crystal	system	functional	remark	ground-state QTAIM charge of Cl [e]	net Bader charge of the core-ionized chlorine atom, core-hole charge included [e]	core-hole-induced increase in the adsorbate's Bader electron count (overestimates CT)
Ru(0001) with a quarter monolayer of atomic oxygen adsorbed at hcp hollows in a (2×2) arrangement	Cl atom (in ClGa; bonded to Ga) of reacted GaCl3 (split into ClGa (on Ru) and 2 × Cl (on Ru)), 0.99 nm⁻² coverage	r²SCAN on r²SCAN+rVV10 geometries	other products may be lower	-0.53	0.06	0.75